Simulation summary

HSE06 run on HfZrO₄ [Pc], (Al(Hf) + Sc(Hf)) complex, polar orthorhombic phase, Hf and Zr in alternate (001) planes, charge -1, spin 1/2, about C1 symmetry, nucleus: O with 1 Sc at 2.04 Å, 1 Zr at 2.11 Å and 1 Hf at 2.16 Å, 2.81 Å from the atom with the most spin (remark: this charge is never the stable one) finished: local p-channel spin population (PAW-sphere projection) = 0.030 electrons
r2SCAN+rVV10 run on Mg_2 cluster on Si(100)-(2×1) with H on both dimer atoms, one apiece, lowest-energy geometry found, no chemical reaction with the support (remark: this method missed its lab check) finished: excess energy per atom relative to the bulk metal = 1.36 eV, energy released per atom on forming the adsorbed cluster from free gas-phase atoms (positive if exothermic) = 0.46 eV